{"formula": "wurtzite CdSe (10-10) surface", "case": "11.4 Å thick film", "measured": "CdSe (P63mc): ionisation energy = 6.65 eV", "xc": "PBE+D3(BJ)", "ionization potential [eV]": 5.71}
{"formula": "Fe4Co", "sg": "C2/m", "case": "(100) surface, 5.7 Å film", "xc": "DFT-PBEsol", "net magnetic moment [μB per atom]": 2.55}
{"formula": "CdTeMoO6", "sg": "P-421m", "case": "sheet, 2 layers", "measured": "bulk CdTeMoO6 (tetragonal, P-421m): band gap = 3.59 eV", "xc": "r2SCAN+D3(BJ)", "calculated smallest direct gap [eV]": 3.528}
{"formula": "WSeTe", "sg": "P6₃mc", "case": "point defect Mo_W, biaxial ε∥ = -1.5% on (0001), doping level 1/8", "xc": "DFT-HSE06", "calculated widest gap near the Fermi level [eV]": 1.134, "calculated gap between filled and empty levels [eV]": 1.134}
{"formula": "intermetallic WMo₆ (110) surface", "sg": "C2/m", "case": "8.7 Å thick film", "xc": "DFT-PBE", "density of states within about 0.2 eV of the Fermi level [states/eV per atom]": 0.943}
{"formula": "GeSi2N4", "sg": "P21/m", "case": "neutral Si interstitial, 28-atom cell", "xc": "DFT-PBEsol", "largest shift of a host atom [Å]": 2.429}
{"formula": "intermetallic AlCu", "sg": "C2/m", "xc": "EAM (force field)", "volume [Å³ per atom]": 13.2}
{"formula": "WMoS4", "sg": "P-6m2", "case": "I substituting for S (next to 3 W), 1 in 16", "xc": "rVV10", "substitution energy [eV]": 2.30}
{"formula": "HSnPO3", "sg": "Cc", "case": "sheet, 1 layer", "xc": "r2SCAN+rVV10", "cleavage energy [J/m²]": 0.35}
{"formula": "InScN₂ (indium scandium nitride)", "sg": "Cm", "case": "point defect Ge_N (site 2 of 6), substitution level 1/18", "xc": "DFT-PBEsol", "substitution energy [eV]": 3.68}
{"formula": "Ba₂LaNbO₆ (barium lanthanum niobium oxide)", "sg": "C2/m", "xc": "WC", "calculated widest gap near the Fermi level [eV]": 2.999, "calculated gap between filled and empty levels [eV]": 2.999}
{"formula": "Ga₃SbS₄", "sg": "I4/mmm", "case": "point defect As_Sb, substitution level 1/4", "xc": "DFT-PBE", "substitution energy [eV]": 0.26}